Within HSE06+BSE, LuAlH6 (R-3m) (at 8 GPa) is found to have a n(589 nm) with excitonic effects of 2.795.
polar orthorhombic ZrO<sub>2</sub> ((010) plane strained biaxially by +1.5%) was studied in HSE06+BSE, where its n(589 nm) with excitonic effects equals 2.337. When unstrained ZrO2 (phase not stated) is measured, the refractive index is 2.2 (at 633 nm).
Within G0W0+BSE, InAlO<sub>3</sub> (R3c) ((10-10) plane strained biaxially by -3%) is found to have a n(589 nm) with excitonic effects of 1.942.
Within HSE06+BSE, Xe (Im-3m) (at 4.5 GPa) is found to have a n(589 nm) with excitonic effects of 1.907. Measurements on Xe (solid, Fm-3m) at ambient pressure find a refractive index of 1.485 (at 589 nm, 80 K).
Within HSE06+BSE, 9R perovskite BaSiO<sub>3</sub> is found to have a n(589 nm) with excitonic effects of 1.925. When BaSiO3 (P212121) is measured, the refractive index is 1.67.
HfGeN<sub>2</sub>O (Cc) was studied in G0W0+BSE, where its n(589 nm) with excitonic effects equals 2.164.
high-pressure clinoenstatite (MgSiO<sub>3</sub>) (+3.6% [001]/[010] shear strain) was studied in HSE06+BSE, where its n(589 nm) with excitonic effects equals 1.720. Experiment gives unstrained MgSiO3 (clinoenstatite) a refractive index of 1.66 (at 589 nm, single value).
Na<sub>3</sub>BrI<sub>2</sub> (Cm) (Cm ordered phase, 50% dissimilar pairs) was studied in HSE06+BSE, where its n(589 nm) with excitonic effects equals 1.879.
9R-BaGeO<sub>3</sub> (R-3m) was studied in HSE06+BSE, where its n(589 nm) with excitonic effects equals 2.010. Experiment gives BaGeO3 (hexagonal) a refractive index of 1.726 (at 589 nm, greatest principal value).
Mg2SnO4 (C2/m) was studied in HSE06+BSE, where its n(589 nm) with excitonic effects equals 1.932.
Within HSE06+BSE, Kr (Fm-3m) (at 8 GPa) is found to have a n(589 nm) with excitonic effects of 1.762. Measurements on Kr (solid, Fm-3m) at ambient pressure find a refractive index of 1.346 (at 546.1 nm, solid at the triple point).
Mg<sub>6</sub>SnO<sub>8</sub> (Fm-3m) ((001) plane strained biaxially by -0.75%) was studied in HSE06+BSE, where its n(589 nm) with excitonic effects equals 1.836.
Within G0W0+BSE, Y<sub>4</sub>In<sub>3</sub>GaO<sub>12</sub> (P-1) is found to have a n(589 nm) with excitonic effects of 2.137.
Within HSE06+BSE, Zn<sub>2</sub>SnSiO<sub>6</sub> (R3) is found to have a n(589 nm) with excitonic effects of 1.998.
Within HSE06+BSE, thortveitite-type In<sub>2</sub>Si<sub>2</sub>O<sub>7</sub> is found to have a n(589 nm) with excitonic effects of 1.893.
Within HSE06+BSE, Pb<sub>3</sub>As<sub>2</sub>O<sub>8</sub> (C2/m) (at the lattice parameters of Pb<sub>3</sub>P<sub>2</sub>O<sub>8</sub>) is found to have a n(589 nm) with excitonic effects of 2.394. Experiment gives unstrained Pb3As2O8 (P21/c) a refractive index of 2.14 (at 589 nm).
wurtzite AlN (P6<sub>3</sub>mc) (+4.5% [1-100]/[11-20] shear strain) was studied in HSE06+BSE, where its n(589 nm) with excitonic effects equals 2.230. Experimentally, unstrained AlN (wurtzite, P63mc) has a refractive index of 2.2 (300 K).
Within HSE06+BSE, Ca<sub>2</sub>BiNbO<sub>6</sub> (C2/m) is found to have a n(589 nm) with excitonic effects of 2.627.
KYbBr<sub>3</sub> (Pm-3m) was studied in HSE06+BSE, where its n(589 nm) with excitonic effects equals 1.880.
Hf<sub>2</sub>SnGeO<sub>8</sub> (I-4m2) (+2.25% [110]/[001] shear strain) was studied in HSE06+BSE, where its n(589 nm) with excitonic effects equals 2.131.
Within HSE06+BSE, MgBe<sub>3</sub>Se<sub>4</sub> (P-43m) ((001) plane strained biaxially by -1.5%) is found to have a n(589 nm) with excitonic effects of 2.583.
LaYO<sub>3</sub> (P-6m2) ((0001) plane strained biaxially by -0.8%) was studied in HSE06+BSE, where its n(589 nm) with excitonic effects equals 1.934.
Ga2Al3BN6 (R3) was studied in HSE06+BSE, where its n(589 nm) with excitonic effects equals 2.346.
Within HSE06+BSE, ZnCN2 (R-3m) (+2% uniaxial strain along [1-100], other dimensions held) is found to have a n(589 nm) with excitonic effects of 2.224.
Within HSE06+BSE, SnZrO<sub>3</sub> (Amm2) ((010) plane strained biaxially by -0.5%) is found to have a n(589 nm) with excitonic effects of 2.618.
Within HSE06+BSE, GeClBr (C2/m) is found to have a n(589 nm) with excitonic effects of 2.465.
Zn<sub>4</sub>Si<sub>3</sub>GeO<sub>12</sub> (P-1) was studied in HSE06+BSE, where its n(589 nm) with excitonic effects equals 2.002.
MgZnSn<sub>2</sub>P<sub>4</sub>O<sub>16</sub> (C2/m) was studied in HSE06+BSE, where its n(589 nm) with excitonic effects equals 1.752.
3R-ScCuO<sub>2</sub> was studied in G0W0+BSE, where its n(589 nm) with excitonic effects equals 2.603.
gamma-Si<sub>3</sub>N<sub>4</sub> (+1.6% strain along [110], no Poisson relaxation) was studied in HSE06+BSE, where its n(589 nm) with excitonic effects equals 2.276. In experiments on unstrained Si3N4 (phase not stated), the refractive index is 2.03 (at 589 nm).
La<sub>3</sub>LuSc<sub>2</sub>O<sub>9</sub> (P3m1) ((0001) plane strained biaxially by -2%) was studied in HSE06+BSE, where its n(589 nm) with excitonic effects equals 2.185.
SbGaO<sub>3</sub> (R3m) was studied in HSE06+BSE, where its n(589 nm) with excitonic effects equals 2.314.